Calculated properties

Compound  Space group  System  Method  Ionization potential (IP) [eV]
(112̄0)-oriented YAgOSe surface  R3̄m  9.9 Å film  DFT-HSE06  5.54
MgSO4  I-4  (100) surface, 10.4 Å film  HSEsol  9.50
(112̄0)-oriented MgHg₂ZnTe₄ surface  R3m  6.8 Å film  DFT-PBEsol  5.13
(100)-oriented Pb₂CdS₃ surface  Imm2  10.6 Å film  SCAN+rVV10  4.65